crystal	symmetry	functional	result
CoNi5Zn4	P4/mmm	r2SCAN	second-order elastic constant C11 284 GPa; second-order elastic constant C12 89.0 GPa; second-order elastic constant C13 160 GPa; second-order elastic constant C33 213 GPa; second-order elastic constant C44 124 GPa; second-order elastic constant C66 62.5 GPa
Cr6AlSi	Pm-3	r2SCAN	wavelength of the dip in R(λ) 580 nm; R at the reflectance dip 53 %
KAuSe	Cmcm	r²SCAN+rVV10	second-order elastic constant C11 48.2 GPa; second-order elastic constant C12 4.0 GPa; second-order elastic constant C13 3.6 GPa; second-order elastic constant C22 48.7 GPa; second-order elastic constant C23 22.5 GPa; second-order elastic constant C33 28.3 GPa
CaPd2Sn	R-3m	r2SCAN	bandwidth of hyperbolic dispersion 0.17 eV; avg. Im ε_inter for λ from 800 to 2500 nm 6.0
YScMn2Si2C	Cm	r2SCAN	Mn–C nearest-neighbor distance 1.85 angstrom; Mn–Si nearest-neighbor distance 2.36 angstrom; Sc–C nearest-neighbor distance 2.42 angstrom; Y–C nearest-neighbor distance 2.55 angstrom
indium(II) sulfide	P63/mmc	r²SCAN+rVV10	splitting of the top two valence bands 0.95 eV
K2Cu2HfSe4	C2/m	HSE06	computed band gap Eg 0.66 eV
FePtO4	Cmmm	r²SCAN+U	ε1 at 633 nm 6.1; ε2 at 633 nm 2.8
NiPd2Se6	C2/m	r²SCAN+rVV10	volume-specific absorption cross-section σ_abs/V of a small sphere in H₂O (400–700 nm) 16 μm²/μm³; volume-specific absorption cross-section σ_abs/V of a small sphere in H₂O (700–1350 nm) 4.3 μm²/μm³
V4Rh5Sb5	I-4	r2SCAN	Bader partial charge averaged over V sites 1.20 e; Bader partial charge averaged over Rh sites -1.08 e; Bader partial charge averaged over Sb sites 0.12 e
Ba2AgGa3	Fmmm	r2SCAN	average volume per atom 29.3 Å³ per atom
RhIrGe2	Pmn21	r2SCAN	Rh 4d orbital occupancy per atom 8.4; barycentre of the filled part of the Rh 4d band referenced to the Fermi energy -2.67 eV; Ir 5d orbital occupancy per atom 8.1; barycentre of the filled part of the Ir 5d band referenced to the Fermi energy -2.96 eV; Ge 4s orbital occupancy per atom 1.4; barycentre of the filled part of the Ge 4s band referenced to the Fermi energy -9.18 eV
dipotassium hexafluorostannate	P-3m1	HSE06	computed band gap Eg 7.86 eV
RuRhAl2	P4/mmm	r2SCAN	E_form -0.99 eV/atom
Hf3Ni12Ga	P4/mmm	r2SCAN	product of resistivity and electron mean free path along the least favourable axis 57.0 ×10⁻¹⁶ Ω m²; transport spin polarization 9 %
Sc3GaN	Cmcm	r2SCAN	N 2p orbital occupancy per atom 4.2; barycentre of the filled part of the N 2p band referenced to the Fermi energy -4.10 eV
LaIn2Sb2	Cmcm	r²SCAN+rVV10	product of resistivity and electron mean free path along the least favourable axis 177 ×10⁻¹⁶ Ω m²
FeNi	C2/m	r2SCAN	logarithmic derivative of the magnetic moment with respect to volume 0.50; inverse volume compressibility 190 GPa
Zr2TiNi3PdAs4	Pm	r2SCAN	Ni–As nearest-neighbor distance 2.34 angstrom; Pd–As nearest-neighbor distance 2.51 angstrom; Ti–As nearest-neighbor distance 2.54 angstrom; Zr–As nearest-neighbor distance 2.73 angstrom
WPt12Sn3	P4/mmm	r2SCAN	shortest Pt–Pt distance 2.75 angstrom; W–Pt nearest-neighbor distance 2.75 angstrom; Pt–Sn nearest-neighbor distance 2.81 angstrom
MnSbTe3	Pnma	r²SCAN+rVV10	Sb NQCC (absolute value) 149 MHz; Sb NQR frequency ν_NQR (highest line) 43.5 MHz
Ca3Ag3Au2	P-62m	r2SCAN	shear modulus 23.4 GPa; Young modulus 61.6 GPa; Poisson's ratio ν 0.32; density ρ 7.44 g/cc; inverse volume compressibility 55.4 GPa; elastic anisotropy (universal index) 0.31
C18H16ClN2OP	P-1	r²SCAN+rVV10	energy above the ground-state hull 225 meV/atom; energy of cohesion 5.05 eV/atom; density ρ 1.42 g/cc
Ga-1212 Sr2EuCu2GaO7	-	r2SCAN	effective density of states in the valence band at 300 K 8.9e+19 cm^-3; splitting between the top valence band and the next same-spin band 0.00 eV; splitting between the highest spin-up and highest spin-down valence states 0.01 eV